DFT results

NiPt₃Al₈ (Pm3̄m, no. 221) was studied in optB88-vdW (remark: without LO-TO splitting), where its highest phonon wavenumber at q = 0 (without LO–TO splitting) equals 333 cm^-1.
Within r2SCAN, Li₂Tl₂STeSe₂ (P1, no. 1) is found to have an E_form of -0.70 eV/atom.
In₂Al₂SbAs₃ (P4̄m2, no. 115) (uniaxial strain ∥ [001]: -0.75%) was studied in HSE06, where its cell length a equals 4.253 Å, its length of lattice vector c equals 11.90 Å, its density ρ equals 4.859 g/cm3, its avg. NN distance rNN equals 2.566 Å, its shortest center-to-vertex distance in the As coordination polyhedron equals 2.497 Å and its longest As bond length in the first coordination shell equals 2.636 Å.
RbNaZn₂P₂ (P4mm, no. 99) was studied in MS1, where its conduction-band effective mass equals 0.19 m₀.